DFT results

When a (100)-oriented ordered In0.5Ga0.5As surface (#115) (film thickness 18.7 Å) is calculated with HISS, the ionization potential is 5.42 eV. When a (010)-oriented In5PAsSb3 surface (#44) (film thickness 8.9 Å) is calculated with HSE06 hybrid DFT, the ionization potential is 4.96 eV. We ran DFT-LDA on a sheet of Sb2Te3 and found that its ionization potential is 5.14 eV. When a (001)-oriented SrH4N2 surface (#141) (film thickness 8.2 Å) is calculated with r2SCAN meta-GGA, the ionization potential is 4.04 eV. When a (001) slab of copper tungsten oxide CuWO4 (#14) (film thickness 7.9 Å) is calculated with r2SCAN meta-GGA (remark: not the ground state), the ionization potential is 6.96 eV. We ran AM05 on the (11-20) surface of RbNaPb2As2 (P3m1) (6.4 Å film) and found that its ionization potential is 3.15 eV. When a (100)-oriented NaHgPS4 surface (#82) (film thickness 12.7 Å) is calculated with HISS (remark: doubtful: the cells may differ in a second way, such as a distortion that only some of them made, so their differences needn't come from the stated change), the ionization potential is 6.69 eV. When a sheet of GaAlSeS (#156) (2-layer slab) is calculated with DFT-LDA (remark: doubtful), the ionization potential is 5.18 eV. When a (010)-oriented CsAsH surface (#12) (film thickness 5.6 Å) is calculated with MS0, the ionization potential is 1.70 eV. When a (010)-oriented Sc2S2Te surface (#71) (film thickness 5.1 Å) is calculated with DFT (PBEsol), the ionization potential is 5.58 eV. We ran r2SCAN meta-GGA on a (110)-oriented Sb6S2Te7 surface (#12) (film thickness 8.2 Å) and found that its ionization potential is 5.05 eV. We ran SCAN+rVV10 on a sheet of BiTe2Br4 (P-1) (1 layer) and found that its ionization potential is 6.82 eV. When a (001)-oriented rock-salt AgCl surface (film thickness 10.9 Å) is calculated with r2SCAN meta-GGA, the ionization potential is 5.76 eV. In experiments on AgCl (Fm-3m), the ionisation energy is 6 eV (photoemission threshold). We ran HISS on the (100) surface of Mg4NiO5 (C2/m) (12.8 Å film) and found that its ionization potential is 4.45 eV. We ran HSE06 hybrid DFT on a (010)-oriented CdHg4SSe4 surface (#44) (film thickness 8.6 Å) and found that its ionization potential is 5.93 eV. We ran r2SCAN meta-GGA on a (11-20) slab of ruthenium thallium fluoride RuTlF6 (#166) (film thickness 15.5 Å) and found that its ionization potential is 8.33 eV. When a (100)-oriented CsAsF4 surface (#5) (film thickness 15.2 Å) is calculated with r2SCAN meta-GGA, the ionization potential is 7.09 eV. We ran HSE06 hybrid DFT on a (010)-oriented PbSnSSe surface (#8) (film thickness 6.3 Å) and found that its ionization potential is 5.09 eV. When a sheet of InSbS3 (#12) (2-layer slab) is calculated with TASK, the ionization potential is 6.03 eV. We ran vdW-DF3-opt1 on a (001) slab of calcium bismuth fluoride Ca2BiF (#14) (film thickness 3.4 Å) and found that its ionization potential is 3.81 eV. We ran HSE06 hybrid DFT on the (001) surface of SrPb2F6 (Immm) (6.2 Å film) and found that its ionization potential is 7.03 eV. When the (010) surface of MgCd4SeTe4 (Cm) (4.5 Å film) is calculated with HSE06 hybrid DFT, the ionization potential is 6.08 eV. We ran r2SCAN+D3(BJ)-ATM on a (010)-oriented In2Ga3As3Sb2 surface (#8) (film thickness 8.5 Å) and found that its ionization potential is 4.94 eV. We ran HSEsol on a (010)-oriented Ag2Cu2TeO6 surface (#12) (film thickness 4.4 Å) (remark: not the ground state; doubtful: this k-mesh is coarse for a metal) and found that its ionization potential is 6.38 eV. When a (110)-oriented VGeO4 surface (#109) (film thickness 8.9 Å) is calculated with r2SCAN meta-GGA, the ionization potential is 6.12 eV. We ran r2SCAN meta-GGA on the (11-20) surface of YSiO (R-3m) (3.8 Å film) and found that its ionization potential is 3.61 eV. We ran PBEsol+D3(BJ) on a (100) slab of bismuth gallium oxide BiGaO3 (#62) (film thickness 8.4 Å) and found that its ionization potential is 5.63 eV. When a sheet of orthorhombic CuGeO3 (2-layer slab) is calculated with HSE12 (remark: not the ground state), the ionization potential is 8.53 eV. When a (010)-oriented Ga4BNP4 surface (#8) (film thickness 7.2 Å) is calculated with HSE06 hybrid DFT, the ionization potential is 5.65 eV. We ran rev-vdW-DF2 on a sheet of indium rhodium bromide InRhBr6 (#5) (layer number N = 1) and found that its ionization potential is 6.69 eV. When a (11-20) slab of sodium silver thallium selenide NaAg2TlSe2 (#164) (film thickness 8.9 Å) is calculated with HISS+SOC, the ionization potential is 5.14 eV. We ran DFT (PBEsol) on a (010) slab of potassium palladium sulfide K2PdS2 (#36) (film thickness 22.9 Å) and found that its ionization potential is 3.15 eV.